{"compound": "Hf0.5Zr0.5O2:Ga,P (3.12 and 3.12 cat%, respectively) in the monoclinic P21/c phase", "system": "stress-free, one quasi-random Hf15Zr15GaPO64 cell", "method": "r²SCAN+rVV10", "Q_Bader(Ga), mean [e]": 2.03, "Q_Bader(Hf), mean [e]": 2.72, "Q_Bader(Zr), mean [e]": 2.68, "Q_Bader(P), mean [e]": 3.86, "Q_Bader(O), mean [e]": -1.36}